Simulation summary

When an O atom (neighbours Zn at 1.93 Å (which has 4 O), Zn at 2.01 Å (5 O), In at 2.11 Å (6 O), Zn at 2.23 Å (4 O); 3.99 Å from the defect) at interstitial H (charge -1; as H on metal; nearest metals Zn at 1.5 Å, Zn at 1.8 Å, Zn at 2.1 Å, Zn at 2.7 Å and Zn at 3.1 Å) in amorphous In-Zn mixed oxide with a molar In-to-Zn ratio of 1:3 is calculated with LAK ΔSCF on r2SCAN geometries (remark: not checked against measurements; a learned potential made the glass; usually not the lowest form at this charge; without the cell's charged background, about 0.2 eV higher per unit of positive charge), the E_B(O 1s) − ⟨E_B(O 1s, defect-free film)⟩ is -0.26 eV. We ran rev-vdW-DF2 on the reaction Ti(CH3)Cl3* → TiCl3* + CH3* on Al-terminated γ-TiAl(110) precovered with 8.8 Cl per nm² (cell cross-section 1.37 nm^2) (remark: this method missed its lab check on clean surfaces' barriers; the layer has a lower arrangement that the search missed; the surface itself rearranges; counts from the reactant's rearranged layer; the top may be too high, as its layer is in a higher form than the reactant's; the search may have missed a lower arrangement of the layer; may include a further rebuilding of the surface; the layer is metastable; no saddle, and the path may rise further) and found that its maximum energy along the proposed reaction path, relative to the gas-phase reactant is 1.32 eV.